[r2SCAN] AlZnIrCa (Cmc21, #36): hyperbolic window width = 0.00 eV, average interband ε₂ between 800 and 2500 nm = 33
[r²SCAN+rVV10] FrRb4I5 (R-3m): electron DOS effective mass = 0.37 m₀, effective DOS Nc (T = 300 K) = 5.6e+18 per cm³, CB1–CB2 separation = 0.37 eV, effective mass of holes = 3.6 m₀, hole density-of-states effective mass = 4.3 m₀, Nv at 300 K = 2.2e+20 per cm³
[HSE06] NiB4O7 (P6522): largest magnitude of the magnetisation integrated over one Ni-centred atomic sphere = 1.73 Bohr magnetons
[r2SCAN] Pd2Mg2Si3 (C2/m, #12): elastic stiffness constant C44 = 63.0 GPa, elastic stiffness constant C55 = 52.9 GPa, elastic stiffness constant C66 = 22.1 GPa, elastic stiffness constant C15 = 5.1 GPa, elastic stiffness constant C25 = 1.6 GPa, elastic stiffness constant C35 = 20.6 GPa
[r2SCAN] AlGa2ZnCa (I-4m2, #119): ρλ along the worst axis = 39.8 ×10⁻¹⁶ Ω m²
[r²SCAN+SOC] Na6Ge2Se7 (C2/c, #15): energy separation of the spin-split valence bands = 0.00 meV, linear spin-splitting coefficient for holes = 0.00 eV Å, SOC-induced conduction-band spin splitting = 0.00 meV, conduction-band spin-splitting coefficient α = 0.00 eV Å
[r²SCAN+U] RhCoLa2O6 (C2/m, #12): principal EFG component Vzz at the La site = -13.8 ×10²¹ V/m², (Vxx − Vyy)/Vzz at the La site = 0.95, absolute value of the nuclear quadrupole coupling constant of lanthanum = 68.9 MHz, highest ν_NQR(La) = 13.3 MHz, principal EFG component Vzz at the Co site = -10.3 ×10²¹ V/m², (Vxx − Vyy)/Vzz at the Co site = 0.07
[r2SCAN] LaNi4In (Cmmm): unscreened Drude plasma frequency ħω_p = 3.49 eV, lowest principal unscreened plasma frequency = 3.36 eV, lowest plasmon energy = 12.87 eV, plasmonic FOM (−Re ε/Im ε) at 633 nm = 0.43, total solar absorptance of an opaque surface = 36 %, VLT (10 nm film) = 26 %
[r2SCAN] Pd4ZrSc3 (R-3m, #166): avg. Bader vol. (Sc) = 11.0 Å3, avg. Bader vol. (Zr) = 14.1 Å3, avg. Bader vol. (Pd) = 24.5 Å3
[r2SCAN] HfCrAgS4 (Imma, #74): elastic stiffness constant C44 = 32.9 GPa, elastic stiffness constant C55 = 36.5 GPa, elastic stiffness constant C66 = 18.9 GPa
[r²SCAN+rVV10] SnSbAs (Imm2, #44): shear modulus of elasticity = 27.2 GPa, Young's modulus E = 70.2 GPa, Poisson's coefficient ν = 0.29, crystallographic density Dx = 6.63 g/cc, bulk modulus = 52.8 GPa, AU = 3.5
[r2SCAN] MgVRu2 (P4/mmm): absorptive part of the interband relative permittivity at 3 eV = 30, absorptive part of the interband relative permittivity at 5 eV = 8.7
[r2SCAN] AuPtSr4 (P4/mmm, #123): avg. Bader vol. (Sr) = 24.7 Å3, avg. Bader vol. (Pt) = 54.5 Å3, avg. Bader vol. (Au) = 56.7 Å3
[r2SCAN] Cu2Sc2P3 (C2/m, #12): elastic stiffness constant C46 = -11.6 GPa
[r2SCAN] PdV2C (P63/mmc, #194): absorptive part of the interband relative permittivity at 0.5 eV = 66, absorptive part of the interband relative permittivity at 0.75 eV = 59, absorptive part of the interband relative permittivity at 1 eV = 41, absorptive part of the interband relative permittivity at 1.25 eV = 35, absorptive part of the interband relative permittivity at 1.5 eV = 35, absorptive part of the interband relative permittivity at 2 eV = 28
[r²SCAN+rVV10] La3YSb3 (C2), 121Sb Mössbauer spectrum: mean IS (vs. InSb) = 1.37 mm/s
[r2SCAN] Zn4TiSc3 (P4/mmm, #123): ρλ along the worst axis = 20.5 ×10⁻¹⁶ Ω m²
[r2SCAN] Sc3Hf2N4 (C2/m): ε1 at 633 nm = 1.8, imaginary part of the dielectric function at 633 nm = 15
[r2SCAN] Ti4HgGaN2 (P-6m2): absorptive part of the interband relative permittivity at 0.5 eV = 62, absorptive part of the interband relative permittivity at 0.75 eV = 47, absorptive part of the interband relative permittivity at 1 eV = 47, absorptive part of the interband relative permittivity at 1.25 eV = 37, absorptive part of the interband relative permittivity at 1.5 eV = 26, absorptive part of the interband relative permittivity at 2 eV = 20
[r2SCAN] Ag2SbPS4 (Cm): nearest-neighbour P–S distance = 2.09 angstrom, nearest-neighbour Ag–P distance = 2.39 angstrom, nearest-neighbour Ag–S distance = 2.39 angstrom, nearest-neighbour Sb–S distance = 2.48 angstrom
[r2SCAN] RhZn2Al (I4/mmm): calculated E_gap = 0.0 eV
[r2SCAN] SrMgRh2Ga2 (P-3m1): DOS(EF) = 0.35 per eV per atom
[r²SCAN+rVV10] C4H9NO3 (P212121): number of electrons in occupied 2p states per N atom = 3.9, barycentre of the filled part of the N 2p band referenced to the valence band edge Ev = -6.92 eV
[r2SCAN] ZnPd3Mg4 (P4/mmm, #123): Pd-4d N(EF) per eV per Pd atom = 0.18, Zn-3d N(EF) per eV per Zn atom = 0.004